Calculated properties

[GGA-PBEsol] PdZnAl (F-43m, No. 216): density of states N(E) averaged over approximately EF ± 0.2 eV = 0.404 states/eV per atom, mean carrier speed at the Fermi energy = 10.31 10⁵ m/s, Voigt–Reuss–Hill shear modulus = 13.00 GPa, Hill Young's modulus EH = 37.57 GPa, stiffness matrix element C11 = 127.9 GPa, stiffness matrix element C12 = 104.7 GPa